DFT results

formula; symmetry; system; functional; remark; result
TiPt8(001) surface; I4/mmm; film thickness 3.9 Å; PBE; -; calculated band gap 0.00 eV
Zr2Rh2BiSb; R3m; -; PBE; -; "single-crystal elastic constant C13 91.24 GPa; single-crystal elastic constant C33 204.2 GPa; single-crystal elastic constant C44 57.05 GPa"
ThTc2Si2; I4/mmm; Sn substituting for Si, under +1.6% of biaxial strain in the (001) plane (on the ordered crystal's own axes), 1 in 10; r2SCAN; -; substitution energy E_sub 1.75 eV
Mo3Al; Immm; -; r2SCAN+rVV10; -; "electronic density of states near the Fermi level (within about 0.2 eV) 0.721 states/eV per atom; ⟨v_F⟩ 3.909 10⁵ m/s"
PtPdSi2; Pmn21; -; PET-OMat-S (machine-learned potential); -; mean atomic volume 15.2 Å³/atom
CoCuGe2(100) surface; Pmn21; film thickness 8.7 Å; r2SCAN; -; E_surf 1.46 J/m²
HfZrVRe3; P63mc; -; TPSS; doubtful: it includes the strain energy of another functional's geometry; mixing energy relative to Hf2VRe3 and Zr2VRe3 in the P63/mmc structure 0.204 meV/atom
tantalum digermanide(0001) surface; P6222; film thickness 11.4 Å; PBE; -; E_surf 1.72 J/m²
Nb4CP3; P3m1; point defect Vac_Nb[0] (site 6 of 8), 48-atom simulation cell, with respect to the elemental phases; r2SCAN; -; defect formation enthalpy ΔH_f 1.42 eV
ordered Sc0.8Al0.2N(100) surface; C2/m; film thickness 9.1 Å; PBE; -; electron work function 3.37 eV
hexagonal palladium silicide; -; point defect Al_Si (site 2 of 2), 16.7% Al-doped; PBEsol; -; electronic density of states near the Fermi level (within about 0.4 eV) 0.296 states/eV per atom
Al2Ga2Sb3Bi; Pmm2; -; PBEsol; doubtful: the gap is so narrow that the bands may be crossed or inverted; calculated band gap 0.08 eV
LaYCo2O6; R32; -; PBE; doubtful: the gap is so narrow that the bands may be crossed or inverted; calculated band gap 0.14 eV
YAuSn; -; (10-10)-oriented slab, thickness ~8 Å, Ge replacing the outermost Sn atoms; PBEsol; -; electron work function 4.49 eV
ordered NiGe0.5Si0.5; Pmc21; -; LDA; -; "unit cell dimension a 3.397 Å; cell parameter along the b axis 5.587 Å; c-axis length 5.138 Å; density 7.427 g/cm³; mean nearest-neighbour distance 2.272 Å; closest atom–atom distance 2.250 Å"
ordered Ge0.75Si0.25; P-6m2; point defect Vac_Ge[0] (site 3 of 3), Ge-rich environment, 32 atoms per supercell; PET-OMat-S (machine-learned potential); -; defect formation enthalpy ΔH_f 2.42 eV